First-principles data

crystal; symmetry; system; theory; ionisation energy [eV]
BiSbSe3; R3m; sheet, 2 layers; PBEsol+D3(BJ); 5.2
cubic indium mononitride (110); -; film thickness 3.6 Å; DFT (LDA); 5.8